At the DFT-r2SCAN level, an O atom (bonded to 2 Ga and 2 Zn; 3.21 Å from the defect) at an O vacancy (charge 0; the missing O was bonded to 1 Ga and 3 Zn; nearest metals Zn at 1.6 Å, Zn at 1.6 Å, Zn at 1.9 Å, Ga at 2.2 Å and Ga at 3.2 Å) in amorphous Ga-Zn-O with Ga:Zn = 1:1 (remark: not checked against measurements; a learned potential made the glass; with the core hole its sign may differ) shows an O 1s BE shift (initial state only) vs. mean O BE of the defect-free film of 0.24 eV and a defect-induced initial-state shift in the O 1s binding energy of the same atom of -0.23 eV.
According to DFT-r2SCAN, an O atom (bonded to 2 In and 2 Zn; 2.88 Å from the defect) at an O vacancy (charge 0; the missing O was bonded to 2 In and 2 Zn; nearest metals In at 1.7 Å, Zn at 2.1 Å, Zn at 2.4 Å, In at 2.6 Å and Zn at 3.2 Å) in amorphous In-Zn-O with In:Zn = 1:2 (remark: not checked against measurements; a learned potential made the glass; it may ionize in a larger cell; with the core hole its sign may differ) has an O 1s BE shift (initial state only) vs. mean O BE of the defect-free film of 0.66 eV and a defect-induced initial-state shift in the O 1s binding energy of the same atom of 0.08 eV.